Calculated properties

## Ba2Ag2S2Se in C2/m, monoclinic
N12 results
electron effective mass: 0.27 m_e

## TaSi in I4_1md, tetragonal, on the lattice of TaAs
PET-OMat-S (machine-learned potential) results
lowest optical phonon at the zone centre (negative if imaginary): 98.88 cm⁻¹

## Pt5In in P-62m, hexagonal
vdW-DF-cx results
volume: 15.9 Å³/atom

## Zn2SSe in Pmc21
PET-OMat-S+D3(BJ) (machine-learned potential) results
volume: 21.0 Å³/atom

## BiSbTe2Br2 in Pm, monoclinic
r2SCAN+D3(BJ) results
remark: without LO-TO splitting
highest zone-center phonon: 179 cm-1

## CaAu2Ge2 in I4/mmm
r²SCAN results
density: 9.408 g/cm³
mean distance to the nearest neighbour: 2.694 Å
lattice constant a: 4.447 Å
lattice constant c: 10.34 Å
mean distance from the Au site to its 4 nearest neighbours: 2.610 Å
lab value: density = 9.58 g/cm³ (ThCr2Si2 type, X-ray density, X-ray diffraction), a = 4.43, c = 10.23 Å (ThCr2Si2 type, X-ray diffraction)

## Sr3GeO4 in Amm2, orthorhombic
PBEsol results
remark: without LO-TO splitting
highest zone-center phonon: 525 cm-1

## HfZr3Mo6Cr2 in R3m, rhombohedral
MACE-MPA-0 (machine-learned potential) results
formation energy: -0.11 eV/atom

## Y2TiNbGe2 in P-4m2, tetragonal
r²SCAN results
calculated band gap: 0.00 eV

## K2NbBiO6 in Fm-3m, cubic
PBEsol results
lowest optical phonon at the zone centre (negative if imaginary): 83.36 cm⁻¹
mean lattice thermal conductivity at 300 K: 7.480 W/(m K)
mean lattice thermal conductivity at 300 K with a single isotope of each element: 7.499 W/(m K)

## W4MoC5 in P-6m2, hexagonal
PBEsol results
lowest optical phonon at the zone centre (negative if imaginary): 100.4 cm⁻¹
resistivity from phonons at 300 K (in the basal plane): 9.974 μΩ cm
resistivity from phonons at 300 K (along c): 12.73 μΩ cm
electron-phonon coupling constant λ: 0.157
electrons' mean free path at 300 K: 23.81 nm

## Cs2K2OIBr in I4mm
AM05 results
calculated band gap: 1.55 eV

## CsInO2 in R3m, rhombohedral
PBEsol results
static dielectric constant: 13.1

## YIr2Al3 in P6/mmm, hexagonal
vdW-DF3-opt1 results
formation energy: -0.84 eV/atom

## AuGeAs2 in C2/m, monoclinic, +2% biaxial strain in the (100) plane
MACE-MPA-0 (machine-learned potential) results
remark: without LO-TO splitting
highest zone-center phonon: 215 cm-1

## NiCu3Mg2 in P-3m1, trigonal
PBEsol results
elastic constant C33: 216.1 GPa
elastic constant C44: 39.13 GPa
Poisson's ratio (Hill average): 0.349
longitudinal speed of sound in a polycrystal: 4.798 km/s
transverse speed of sound in a polycrystal: 2.311 km/s
elastic Debye temperature: 324.6 K